Calculated properties

Au2TcBr6 (C2/c, no. 15) | r2SCAN+rVV10 | volume 28.9 Å³ per atom
LiMg(NH3)2(BH4)3 (P63/m, no. 176) | r2SCAN | nearest neighbours (N–H) 1.02 Å | nearest neighbours (B–H) 1.22 Å | nearest neighbours (Li–H) 1.98 Å | nearest neighbours (Mg–H) 2.10 Å
SrZn4Si2 (Cmmm, no. 65) | r2SCAN | nearest neighbours (Zn–Si) 2.49 Å | nearest neighbours (Sr–Si) 3.20 Å
Tb3Tl5 (Cmcm, no. 63) | r2SCAN | interband ε2 (3 eV) 14 | interband ε2 (5 eV) 7.1
SrRuO3 (P21/m, no. 11) | r2SCAN shifted to the HSE06 gap | calculated onset above band gap 0.21 eV | onset of direct absorption at 10 per μm 2.85 eV | direct absorption at 589 nm 0.00 per μm | efficiency of an ideal solar cell 0.5 μm thick by direct absorption 8.4 %
NiCuAuZn (F-43m) | r2SCAN | states at the Fermi level per eV per atom of its element (Ni 3d) 0.71 | states at the Fermi level per eV per atom of its element (Cu 3d) 0.098 | states at the Fermi level per eV per atom of its element (Au 5d) 0.097 | states at the Fermi level per eV per atom of its element (Zn 3d) 0.008
Li2Mg3TiO6 (C2/m) | r2SCAN | energy above hull 21 meV/atom | cohesive energy 5.40 eV/atom | density 3.57 g/cm³
K3MoO4F (Pnma, no. 62) | r2SCAN | energy of formation -2.43 eV per atom